Calculated properties

the aqueous conversion of [Cu(CN)2(H2O)]⁻ (T-shaped, singlet, ligand bound by 2 C) to [Cu(CN)2]⁻ (linear, singlet, ligand bound by 2 C) (balanced by liquid water; ligand, in any protonation state: cyanide) was studied in r2SCAN-D4/SMD//B3LYP-D4 with no outer waters (remark: not checked against measurements), where its standard Gibbs free energy change at 25 °C equals 0.1 kJ/mol.
Within LC-ωPBE-D3(BJ)/SMD//B3LYP-D4 with no outer waters, the aqueous conversion of [TiCl(OH)2(H2O)3] (octahedral, doublet) to [TiCl(OH)2(H2O)2] (trigonal bipyramidal, doublet) (stoichiometry completed with H₂O(l)) (remark: not checked against measurements) is found to have a standard Gibbs free energy change at 25 °C of -3.7 kJ/mol.
the aqueous conversion of [Cu(NH3)4(H2O)]³⁺ (square pyramidal, singlet) to [Cu(NH3)4(H2O)2]³⁺ (octahedral, singlet) (stoichiometry completed with H₂O(l)) was studied in ωB97M-V/SMD//B3LYP-D4 with 12 explicit outer waters and a learned potential's vibrations (remark: not checked against measurements; unsure by about 10 kJ/mol), where its standard Gibbs free energy change at 25 °C equals 4.0 kJ/mol.
Within ωB97M-V/SMD//B3LYP-D4 with no outer waters, the aqueous conversion of [Hf(C4H3O5)(OH)(H2O)3] (distorted capped octahedral, singlet, ligand bound by 1 alcohol O and 2 carboxyl O) to [Hf(C4H4O5)(OH)2(H2O)] (octahedral, singlet, ligand bound by 1 alcohol OH and 2 carboxyl O, protonated at coordinated alcohol O) (balanced by liquid water; ligand, in any protonation state: L-malate) (remark: not checked against measurements) is found to have a standard Gibbs free energy change at 25 °C of -6.3 kJ/mol.
Within ωB97M-V/SMD//B3LYP-D4 with no outer waters, the aqueous conversion of [Ce(C6H4O2)2(H2O)4]⁻ (distorted dodecahedral, doublet, ligand bound by 4 phenolic O) to [Ce(C6H4O2)2(H2O)3]⁻ (capped trigonal prismatic, doublet, ligand bound by 4 phenolic O) (balanced by liquid water; ligand, in any protonation state: catecholate) (remark: not checked against measurements) is found to have a standard Gibbs free energy change at 25 °C of -6.2 kJ/mol.
Within ωB97M-V/SMD//B3LYP-D4 with no outer waters, the aqueous conversion of [Ca(NH2OH)(OH)(H2O)6]⁺ (dodecahedral, singlet, ligand bound by 1 amine N, protonated at O on N) to [Ca(NH2OH)(OH)(H2O)4]⁺ (octahedral, singlet, ligand bound by 1 amine N, protonated at O on N) (balanced by liquid water; ligand, in any protonation state: hydroxylamine) (remark: not checked against measurements) is found to have a standard Gibbs free energy change at 25 °C of -8.2 kJ/mol.
Within PBE0-D3(BJ)/SMD//B3LYP-D4 with no outer waters, the aqueous conversion of [Ta(C6H4O2)2(OH)2]⁻ (distorted octahedral, singlet, ligand bound by 4 phenolic O) to [Ta(C6H4O2)2(OH)2(H2O)]⁻ (pentagonal bipyramidal, singlet, ligand bound by 4 phenolic O) (balanced by liquid water; ligand, in any protonation state: catecholate) (remark: not checked against measurements) is found to have a standard Gibbs free energy change at 25 °C of 34.1 kJ/mol.
the aqueous conversion of [Ge(C3H2O4)(H2O)] (trigonal pyramidal, singlet, ligand bound by 2 carboxyl O) to [Ge(C3H3O4)(OH)(H2O)] (trigonal pyramidal, singlet, ligand bound by 1 carboxyl O, protonated at carboxyl O) (balanced by liquid water; ligand, in any protonation state: malonate) was studied in PBE0-D3(BJ)/SMD//B3LYP-D4 with no outer waters (remark: not checked against measurements), where its standard Gibbs free energy change at 25 °C equals 14.1 kJ/mol.
the aqueous conversion of [TaO(C2H4NO2)(OH)4]²⁻ (octahedral, singlet, ligand bound by 1 amine N) to [TaO(C2H4NO2)(OH)4]²⁻ (octahedral, singlet, ligand bound by 1 carboxyl O) (ligand, in any protonation state: glycinate) was studied in ωB97M-V/SMD//B3LYP-D4 with 12 explicit outer waters and a learned potential's vibrations (remark: not checked against measurements; unsure by about 10 kJ/mol), where its standard Gibbs free energy change at 25 °C equals 0.0 kJ/mol.
the aqueous conversion of [Sn(C2H3O2)2(H2O)2] (distorted seesaw, singlet, ligand bound by 2 carboxyl O) to [Sn(C2H3O2)2(H2O)] (seesaw, singlet, ligand bound by 3 carboxyl O) (balanced by liquid water; ligand, in any protonation state: acetate) was studied in r2SCAN-D4/SMD//B3LYP-D4 with no outer waters (remark: not checked against measurements), where its standard Gibbs free energy change at 25 °C equals -9.8 kJ/mol.
Within ωB97M-V/SMD//B3LYP-D4 with no outer waters, the aqueous conversion of [TeO2(C2H4NO2)(OH)3]²⁻ (octahedral, singlet, ligand bound by 1 amine N) to [TeO3(C2H4NO2)(OH)]²⁻ (trigonal bipyramidal, singlet, ligand bound by 1 amine N) (balanced by liquid water; ligand, in any protonation state: glycinate) (remark: not checked against measurements) is found to have a standard Gibbs free energy change at 25 °C of 1.2 kJ/mol.
Within LC-ωPBE-D3(BJ)/SMD//B3LYP-D4 with no outer waters, the aqueous conversion of [Ca(C2H7O7P2)(H2O)5]⁺ (distorted pentagonal bipyramidal, singlet, ligand bound by 2 phosphoryl O, protonated at alcohol O and phosphoryl O ×3) to [Ca(C2H7O7P2)(H2O)6]⁺ (capped trigonal prismatic, singlet, ligand bound by 1 phosphoryl O, protonated at alcohol O and phosphoryl O ×3) (balanced by liquid water; ligand, in any protonation state: 1-hydroxyethane-1,1-diphosphonate) (remark: not checked against measurements) is found to have a standard Gibbs free energy change at 25 °C of 14.8 kJ/mol.
the aqueous conversion of [Au(C2H3N3)2(H2O)2]³⁺ (square planar, singlet, ligand bound by 2 ring N, protonated at ring N ×2) to [Au(C2H3N3)(C2H4N3)(OH)(H2O)]³⁺ (square planar, singlet, ligand bound by 2 ring N, protonated at ring N ×3) (balanced by liquid water; ligand, in any protonation state: 1,2,4-triazole) was studied in PBE0-D3(BJ)/SMD//B3LYP-D4 with no outer waters (remark: not checked against measurements), where its standard Gibbs free energy change at 25 °C equals -1.8 kJ/mol.
Within PBE0-D3(BJ)/SMD//B3LYP-D4 with no outer waters, the aqueous conversion of [Bi(C2H6NO)(C2H8NO)(H2O)4]³⁺ (distorted pentagonal bipyramidal, singlet, ligand bound by 1 alcohol O, 1 alcohol OH and 1 amine N, protonated at amine N and coordinated alcohol O) to [Bi(C2H7NO)(C2H8NO)(OH)(H2O)4]³⁺ (pentagonal bipyramidal, singlet, ligand bound by 1 alcohol O and 1 alcohol OH, protonated at amine N ×2 and coordinated alcohol O) (balanced by liquid water; ligand, in any protonation state: ethanolamine) (remark: not checked against measurements) is found to have a standard Gibbs free energy change at 25 °C of 18.2 kJ/mol.
Within LC-ωPBE-D3(BJ)/SMD//B3LYP-D4 with no outer waters, the aqueous conversion of [RuO(SO4)(H2O)4] (octahedral, triplet, ligand bound by 1 sulfuryl O) to [Ru(SO4)(OH)2(H2O)3] (octahedral, singlet, ligand bound by 1 sulfuryl O) (balanced by liquid water; ligand, in any protonation state: sulfate) (remark: not checked against measurements) is found to have a standard Gibbs free energy change at 25 °C of 33.4 kJ/mol.
Within ωB97M-V/SMD//B3LYP-D4 with no outer waters, the aqueous conversion of [Fe(C5H11NO2S)(OH)(H2O)4]²⁺ (octahedral, sextet, ligand bound by 1 carboxyl O, protonated at amine N) to [Fe(C5H11NO2S)(OH)(H2O)3]²⁺ (octahedral, sextet, ligand bound by 1 carboxyl O and 1 thioether S, protonated at amine N) (balanced by liquid water; ligand, in any protonation state: L-methioninate) (remark: not checked against measurements) is found to have a standard Gibbs free energy change at 25 °C of -1.2 kJ/mol.